Calculated properties

- FeB-type TiSi [Pnma, No. 62], Ta dopant on a Ti site (Ta(Ti)), doped with 25% tantalum: r2SCAN+SOC (remark: doubtful: the average over energy may be far from the value at the Fermi level itself, and can even change the other way) N(E) within ~0.4 eV of E_F 0.423 states/eV per atom
- W2CuAl5 [Cmmm], Ni substituting for Cu, under +1.6% of biaxial strain in the (110) plane, 1 in 4: PW91 N(E) within ~0.4 eV of E_F 0.291 states/eV per atom